First-principles data

rhombohedral intermetallic Al5Mo in R-3c, No. 167, O_{i}-V_{Al} pair, Al vacancy at Wyckoff 18e by PBEsol (remark: not checked against measurements) -> formation energy relative to the most stable O site in the extreme Al-rich limit, where a native defect has zero formation energy 0.84 eV, formation energy relative to the most stable O site in the extreme Mo-rich limit, where a native defect has zero formation energy 0.33 eV, ΔEf relative to the most stable O site (midpoint chemical potentials) 0.59 eV
reaction Ni(acac)2(g) + 6 Zn(C2H5)2(g) → Ni(s) + 6 Zn(g) + 15 C2H4(g) + 4 CO(g) + 7 H2(g), acac: acetylacetonate by ωB97M(2) with measured sublimation enthalpies (remark: the same calculation in ωB97M-V missed its lab check) -> heat of reaction at 298 K (ΔH) 18.03 eV
single Sb atom adsorbed on Pt(100) by r²SCAN+rVV10 -> nearest-neighbour distance to Pt at the preferred adsorption site 2.62 Å, had at the global-minimum site (zero at the clean surface's outermost atom) 1.76 Å, Bader charge at the lowest-energy site 0.78 e, adatom local spin magnetic moment, magnitude, by Hirshfeld analysis at the energetically most favorable site 0.00 μB
single O atom adsorbed on Ir(100) by PBEsol (remark: not checked against measurements) -> atomic adsorption energy with respect to the isolated atom (negative means binding) -5.513 eV
the aqueous cleavage of the Si-C bond of SiF3-C2H5 (a cluster model of a low-k film, as made or after a plasma) by F⁻, 3 further explicit waters, etchant at 1 mol/L, associative path by LC-ωPBE-D3(BJ)/SMD//B3LYP-D4 (remark: this method missed its lab check) -> free energy of the pre-reaction complex with respect to the isolated reactants at 25 °C 39.9 kJ mol⁻¹, Gibbs energy of the first transition state relative to the separated reactants (Si-F forms and Si-O forms, 25 °C) 94.2 kJ/mol, free energy ΔG of the reaction intermediate referenced to infinitely separated reactants (adduct, 25 °C) 32.1 kJ mol⁻¹, ΔG of TS2 vs. separated reactants (Si–C cleavage + H transfer, 25 °C) 129.6 kJ mol⁻¹, G(product complex) − G(separated reactants) at 25 °C -98.9 kJ mol⁻¹
adsorbed Pd atom (Pd_ad) on free-standing monolayer 1T-ZrSe2 by HSE06 (remark: a hybrid suits the metal reservoir poorly; not checked against measurements) -> formation enthalpy of the neutral defect with respect to fcc Pd 0.00 eV
the transition state of the gas-phase protolysis CrO2Cl2 + CH3OH → CrO2(CH3O)Cl + HCl, singlet path by ωB97X-D3(BJ) -> length of the developing hydrogen–chlorine bond 1.54 Å, Mayer's bond order for the nascent hydrogen-chlorine bond 0.54
rhombohedral indium gallium zinc oxide (ZnInGaO4) in R3m, No. 160, Fe_{In}, modeled as ordered, defect of charge +1 with 4 unpaired spins, ignoring phonon scattering by free carriers, mean over all directions by r²SCAN + T-matrix and Boltzmann transport (remark: this method missed its lab check on dopants that give free carriers; the defect's scattering is probably a little low; leaves out scattering by the defect's spin or reorientation; the change in the bonds probably reaches beyond the atoms calculated; the real, disordered material conducts heat much less well) -> defect concentration giving ΔκL/κL,0 = −10% at room temperature 4.9e+19 per cm³, defect concentration giving ΔκL/κL,0 = −50% at room temperature 8.9e+20 per cm³
the reaction (CH3)3CNH2* → CH3C(CH2)(CH3)NH2* + H* on Mo(110) precovered with 10.7 CO per nm², 1.12 nm² cell by RPBE//rev-vdW-DF2 -> activation barrier relative to the adsorbed reactant 3.17 eV
a shorted capacitor of polar (Pca21) Hf0.5Zr0.5O2 (001) between W(110) electrodes, 8 cation planes thick, ordered alloy, bcc W strained to fit the film, abrupt single-domain model, polarization counted from cubic fluorite, with Sc in place of all the outermost cations and 1/2 O removed for each outermost cation at its top interface by LDA on r²SCAN+rVV10 geometries (remark: not checked against measurements; such voltages were far off in lab checks, mostly with the wrong sign) -> V_built-in (top-electrode minus bottom-electrode electron barrier, zero electric displacement) -0.12 V
a-GaZnO (Ga:Zn = 1:2), O atom (bonded to 1 Ga and 2 Zn; to 1 Ga and 3 Zn without the defect; 3.24 Å from the defect) at interstitial H (charge -1; as a hydroxyl; nearest metals Ga at 2.5 Å, Zn at 2.6 Å, Zn at 2.7 Å, Zn at 2.8 Å and Ga at 2.8 Å) by LAK on r²SCAN geometries (remark: such values missed their lab check; a learned potential made the glass; metals trap two of the electrons, and in HSE06 such forms are almost never as stable as charge +1; the sign means little, as η is near 1) -> oxygen-17 quadrupolar coupling C_Q -4.63 MHz
reaction [Sc(C2HO4)(H2O)5]²⁺ ⇌ [Sc(C2O4)(H2O)5]⁺ + H⁺ in aqueous solution, ligand, in any protonation state: oxalate by ωB97M-V/SMD//B3LYP-D4 with no outer waters and a literature proton hydration energy (remark: this method missed its lab check; the method's mean absolute error on like measurements is 4.1 log units) -> −log₁₀ Ka (T = 25 °C) -6.1, ΔrG° at 25 °C -34.6 kJ mol⁻¹